Simulation summary

Formula & Symmetry & Case & Theory & Remark & Result \\
\hline
dicalcium plumbide (Ca$_2$Pb) & Pnma & neutral Va$_{\mathrm{Ca}}$ (4-fold site), 24-atom cell, Pb-rich & BEEF-vdW & doubtful: it includes the strain energy of another functional's geometry & defect formation enthalpy ΔH$_f$ 0.47 eV \\
Sc$_4$TiN$_4$ & I4/m & (100) face, 10.4 Å film & r²SCAN & - & work function φ 2.33 eV \\
YTiCu$_5$Pd & Pmm2 & - & SevenNet-l3i5 (machine-learned potential) & - & formation energy per atom -0.27 eV atom⁻¹ \\
MgZn$_7$SeTe$_7$ & Cm & neutral Va$_{\mathrm{Zn}}$ (site 1 of 7), 32-atom cell & r²SCAN & - & average nearest-neighbor outward relaxation at the defect site -0.104 angstrom; maximum host-atom displacement 0.220 angstrom \\